Calculated properties

Crystal  Symmetry  Theory  Remark  Mixing energy relative to VO2 and WO2 in the P42/mnm structure [meV per atom]
V3WO8  Immm  PBEsol  doubtful: the cell and its end members may not have kept one structure  -34.03